Calculated properties

| Crystal | Symmetry | System | Functional | Remark | Result | experimental value |
|---|---|---|---|---|---|---|
| Mg2Cd3HgTe6 | P-4m2 | - | MGGAC | - | calculated largest gap near EF 2.022 eV; calculated energy gap between occupied and unoccupied states 2.022 eV | - |
| Ru2B3 | P63/mmc | Na_Ru center, sublattice concentration 1/16 | PET-OMat-S (machine-learned potential) | - | substitutional energy 5.06 eV | - |
| AuAg12Sn3 | Amm2 | Zn_Sn center (site 1 of 2), sublattice concentration 1/6 | r2SCAN+SOC | - | mean density of states in a window of roughly ±0.4 eV centred on EF 0.288 states/eV per atom | - |
| Ta5Mn4Fe | P4/mmm | (110) surface, d_slab = 4.3 Å | HISS | - | mean density of states in a window of roughly ±0.2 eV centred on EF 0.423 states/eV per atom; largest single-site spin moment (m_max) 3.488 μB | - |
| ZnO | Pnma | (001) surface, 5.2 Å film | HLE16 | - | EA 3.43 eV | ZnO (P63mc): electron affinity = 4.35 eV (approximate) |
| Sc2V2O7 | C2/m | Ti substituting for Sc, 1 in 6 | r2SCAN | - | total spin moment per cell 7 μB; largest single-site spin moment (m_max) 0.987 μB | - |
| CdZn3STe3 | Pm | Br_Te center (site 3 of 6), sublattice concentration 1/12 | AM05 | doubtful: it includes the strain energy of another functional's geometry | substitutional energy 0.62 eV | - |
| NaBa2O6At | Fm-3m | - | HSE06 | - | Hill shear modulus 47.67 GPa; Young's modulus E in the Hill approximation 118.5 GPa; C11 144.9 GPa; C12 42.52 GPa; C44 45.45 GPa; Poisson's ratio (Hill) 0.242 | - |
| ThNCl | P4/nmm | (101) surface, d_slab = 10.5 Å | PBEsol | - | EA 2.05 eV | - |
| MnFe7B8 | Cm | - | PBEsol | - | mean atomic volume 7.8 Å³ per atom | - |
| Sc2CoSiGe | C2/m | (001) surface, d_slab = 8.3 Å | r2SCAN | - | calculated E_gap 0.00 eV | - |
| Zr2TiSnTe8 | P2/m | As_Te center (next to 1 Sn, 1 Ti and 1 Zr), sublattice concentration 1/16 | PET-OMat-S (machine-learned potential) | doubtful: it includes the strain energy of another functional's geometry | substitutional energy 0.91 eV | - |
| TlIn4I5 | Immm | (100) surface, d_slab = 9.6 Å | HSE06 | - | calculated min. direct gap 2.721 eV | - |
| LaCu5 | F-43m | neutral V_Cu center (6-fold site), 24-atom supercell | r2SCAN+SOC | - | mean density of states in a window of roughly ±0.4 eV centred on EF 0.459 states/eV per atom | - |
| cubic Laves phase YCo2 | Fd-3m | Zr substituting for Y, 1 in 8 | SevenNet-l3i5 (machine-learned potential) | - | substitutional energy -0.28 eV | - |
| ordered ZnS0.8Se0.2 | I-4m2 | (100) surface, d_slab = 3.8 Å | r2SCAN | - | surface energy per unit area 0.41 J m⁻² | - |